DFT results

* pristine Cu(111), Mo atom (in Cl3MoO; bonded to O and 3 Cl, and to 2 Cu of the surface) of the adsorbed product of the step MoOCl4 → MoOCl3* + Cl*, surface coverage 1.14 nm⁻²: RPBE ΔSCF on r2SCAN+rVV10 geometries (remark: its lab check passed, but had no case like this; may be in another magnetic state; its calibration, in a metal, may not carry over; the product may have lower forms; less sure for a transition metal in a compound) core-level Mo 3d5/2 binding energy (from the Fermi level, calibrated to one measured line) 228.70 eV
* amorphous HfO2 with 6.7 OH per nm², (cyclopentadienyl)tris(dimethylamido)hafnium adsorbed on a full inhibitor layer of acetylacetone (enol) (bound by Hacac + OH* → C5H7O2* + H2O; 3.3 per nm²), less one molecule per cell,, 1.19 nm² cell, gas at 10 Pa: transition-state theory on rev-vdW-DF2//r2SCAN+rVV10 (remark: not checked against measurements; one patch of a glass that a learned potential made; with estimated vibrations) log10 of the equilibrium fractional coverage by the intact molecule, ignoring reactions (250 °C) -9.9
* SiH3F(a) → SiH3(a) + F(a) on the (110) face of CsCl-prototype RuSi terminated by both Ru and Si: r2SCAN+rVV10//rev-vdW-DF2 (remark: not checked against measurements) reaction energy (each species adsorbed separately) 0.78 eV
* 4H-carborundum, N-on-C substitution, 4H, hexagonal C site, charge state +1: HSE distance from N to Si (the 4 nearest Si) 1.90 Å, stretching force constant between N and Si (the 4 nearest Si) 4.3 eV/Å²
* amorphous In-Ga-Zn oxide (In:Ga:Zn = 1:2:1), O atom (bonded to 1 In, 1 Ga and 1 Zn; 2.92 Å from the defect) at an O vacancy holding one H (charge -1; as H on metal; the missing O was bonded to 1 Ga and 3 Zn; nearest metals Zn at 1.7 Å, Zn at 1.8 Å, Zn at 2.3 Å, Ga at 2.8 Å and In at 3.5 Å): HSE06 on r2SCAN geometries (remark: such values missed their lab check; a learned potential made the glass; metals trap two of the electrons, and in HSE06 such forms are almost never as stable as charge +1) quadrupole coupling C_Q of ¹⁷O 5.64 MHz
* reaction Ru(dmbd)* + O* → Ru(CH3C(CH2)C(CH2)CH2)* + OH* on Ru(10-15), dmbd: 2,3-dimethylbutadiene: RPBE//rev-vdW-DF2 activation barrier from the separately adsorbed reactants 1.62 eV
* low-density amorphous InGaZnO4 (5.53 g/cm³), O atom (bonded to 3 In and 1 Zn; to 2 In and 1 Zn without the defect; 3.90 Å from the defect) at an O vacancy holding one H (charge -1; as H on metal; the missing O was bonded to 1 In, 1 Ga and 1 Zn; nearest metals Zn at 1.8 Å, In at 2.4 Å, Ga at 2.8 Å, In at 2.9 Å and Zn at 3.0 Å): r²SCAN (remark: not checked against measurements; a learned potential made the glass; metals trap two of the electrons, and in HSE06 such forms are almost never as stable as charge +1; includes a lasting rearrangement of the glass; without the cell's charged background, about 0.2 eV higher per unit of positive charge; with the core hole its sign may differ) initial-state O 1s binding-energy shift (relative to its element's mean in the defect-free film) -0.49 eV, initial-state O 1s binding-energy shift (relative to the same atom without the defect) 0.10 eV
* Σ9 (111)/(-1-15)[1-10] asymmetric tilt grain boundary in CsCl-type RuAl: LAK + Landauer transport (remark: the same calculation in r2SCAN missed its lab check on pure metals' clean boundaries) specific resistance 1.51 fΩ m², mean electron reflection probability (incident from the (111) grain) 68.0 %, mean electron reflection probability (incident from the (-1-15) grain) 65.6 %, Landauer conductance per area 0.4437 ×10¹⁵ S/m²
* amorphous In-Ga-Zn oxide (In:Ga:Zn = 2:1:2), O atom (bonded to 2 In, 1 Ga and 1 Zn; 3.57 Å from the defect) at an O vacancy (charge +2; the missing O was bonded to 2 In and 2 Zn; nearest metals Zn at 1.8 Å, In at 2.3 Å, Zn at 2.9 Å, In at 2.9 Å and Zn at 3.2 Å): r²SCAN (remark: such values missed their lab check; a learned potential made the glass) quadrupole coupling C_Q of ¹⁷O -3.79 MHz, field-gradient asymmetry η 0.69
* iPrOH adsorbed on bare NiAl(110), coverage 1.08 per nm², intact: r2SCAN+rVV10 net Bader charge on the adsorbate -0.11 e, work function change on adsorption -1.23 eV
* diamond cubic elemental silicon, interstitial Ge atom, total magnetic moment 1 μB for q = +1 and 0 μB for q = 0, metastable configuration at q = 0: DD-r2SCAN (remark: one charge is never the lowest (negative U); such values missed their lab check) vertical photoionization energy (electron release from charge 0) 0.86 eV, vertical emission energy if radiative (hole capture at charge 0) 0.29 eV
* lanthanum antimonide La4Sb3 (I-43d), DFT-r2SCAN optimised crystal structure: r2SCAN + SOC (remark: without dispersion, so weakly bound layers or chains may lie too far apart) mean Fermi velocity 2.15 ×10⁵ m/s